First-principles data

Crystal  System  Method  Remark  Reaction threshold energy from thermochemistry at 0 K [eV]
reaction GaOI(g) + e⁻ → GaO⁺(g) + I⁻(g) + e⁻  -  CCSD(T)//ωB97X-D3(BJ)  not checked against measurements  9.68
gas-phase dissociative ionization e⁻ + GeCl3(acac) → GeCl3⁺ + acac + 2 e⁻  acac: acetylacetonato  PBE0-D3(BJ)//ωB97X-D3(BJ)  not checked against measurements  11.39
the gas-phase dissociative electron attachment e⁻ + MnBr(CO)2 → MnBr(CO)⁻ + CO  -  CCSD(T)//ωB97X-D3(BJ)  not checked against measurements  -0.65
gas-phase dissociative attachment (e + MoO2Cl2(OH2) → H2O + MoO2Cl2⁻)  -  r2SCAN-D4//ωB97X-D3(BJ)  not checked against measurements  -2.08
the gas-phase ion-pair formation e⁻ + GeMe3(OSiH3) → GeMe3⁺ + SiH3O⁻ + e⁻  -  r2SCAN-D4//ωB97X-D3(BJ)  not checked against measurements  7.86
ionizing electron–SnF4(CO) collision in the gas phase that yields the SnF4 cation, a neutral CO fragment and 2 free electrons  -  B2GP-PLYP-D3(BJ)//ωB97X-D3(BJ)  not checked against measurements  14.50
gas-phase dissociative electron attachment e⁻ + ZnCl2(OMe2) → ZnCl(OMe2)⁻ (as loosely held pieces) + Cl  -  PBE0-D3(BJ)//ωB97X-D3(BJ)  not checked against measurements  2.69
the gas-phase ion-pair formation e⁻ + Si(NMe2)2(NEtMe) → Si(NMe2)2⁺ + NEtMe⁻ + e⁻  -  r2SCAN-D4//ωB97X-D3(BJ)  not checked against measurements  8.73
gas-phase dissociative ionization e⁻ + AsPhCl2 → AsCl2 + Ph⁺ + 2 e⁻  -  r2SCAN-D4//ωB97X-D3(BJ)  not checked against measurements  11.09
gas-phase DEA reaction CoI2 + e⁻ → CoI + I⁻  -  PBE0-D3(BJ)//ωB97X-D3(BJ)  not checked against measurements  0.03
the gas-phase dissociative electron attachment e⁻ + MoCl(OMe) → MoCl + OCH3⁻  -  CCSD(T)//ωB97X-D3(BJ)  not checked against measurements  2.12
dissociative electron attachment to gas-phase FCO yielding CF⁻ + O  -  r2SCAN-D4//ωB97X-D3(BJ)  not checked against measurements  6.42
gas-phase dissociative attachment (e + FeI2(CO)4 → CO + FeI2(CO)3⁻)  -  PBE0-D3(BJ)//ωB97X-D3(BJ)  not checked against measurements  -2.18
gas-phase EI fragmentation GeOBr + e⁻ → [GeBr]⁺ + O + 2e⁻  -  PBE0-D3(BJ)//ωB97X-D3(BJ)  not checked against measurements  11.35
the gas-phase ion-pair formation e⁻ + InBr3(CO) → InBr3⁻ + CO⁺ + e⁻  -  PBE0-D3(BJ)//ωB97X-D3(BJ)  not checked against measurements  11.84
I⁺ fragment ion production via e⁻ + SiOI → SiO + I⁺ + 2e⁻ in the gas phase  -  CCSD(T)//ωB97X-D3(BJ)  not checked against measurements  10.68
gas-phase dissociative ionization e⁻ + AlH2(NEtMe) → AlH2 + NEtMe⁺ (rearranged) + 2 e⁻  -  B2GP-PLYP-D3(BJ)//ωB97X-D3(BJ)  not checked against measurements  9.21
dissociative electron attachment to gas-phase IrF(CO)2 yielding Ir(CO)2⁻ + F  -  r2SCAN-D4//ωB97X-D3(BJ)  not checked against measurements  2.73
dissociative electron attachment to gas-phase Ge(SiCl3)Cl3 yielding Ge(SiCl3)Cl2⁻ + Cl  -  r2SCAN-D4//ωB97X-D3(BJ)  not checked against measurements  0.21
the gas-phase ion-pair formation e⁻ + Fe(chd)(CO)2 → Fe(CO)2⁻ + chd⁺ + e⁻  chd: 1,3-cyclohexadiene  ωB97M-V//ωB97X-D3(BJ)  not checked against measurements; the double hybrid and the other functionals disagree; a ground state's spin is unsure; spin-contaminated  8.79
the gas-phase dissociative ionization e⁻ + TaOI → TaI + O⁺ + 2 e⁻  -  CCSD(T)//ωB97X-D3(BJ)  not checked against measurements; a large triples correction; a ground state's spin is unsure  21.92
gas-phase ion-pair formation e⁻ + GeMe(OH)2 → Ge(OH)2⁺ + CH3⁻ + e⁻  -  PBE0-D3(BJ)//ωB97X-D3(BJ)  not checked against measurements  10.72
gas-phase ion-pair formation e⁻ + MgH(NMe2) → Mg(NMe2)⁺ + H⁻ + e⁻  -  ωB97M-V//ωB97X-D3(BJ)  not checked against measurements; a ground state's spin is unsure  9.16
gas-phase EI fragmentation IrO2I + e⁻ → [IrOI]⁺ + O + 2e⁻  -  r2SCAN-D4//ωB97X-D3(BJ)  not checked against measurements; a ground state's spin is unsure  14.59